Computed values

Within HSE06, Sr₂NbN₃ [C2/c] (+1% biaxial strain in the (001) plane) is found to have a computed direct gap Eg,dir of 3.474 eV, an E_strained − E_unstrained of 1.290 meV per atom and an average in-plane stress (tensile positive) of 1.409 GPa.